Simulation summary

| Crystal | Space group | Case | Functional | Ionization potential [eV] |
|---|---|---|---|---|
| BiF4Na | R-3m, No. 166 | (11-20) face, 4.1 Å thick layer | PBEsol+D3(BJ) | 6.72 |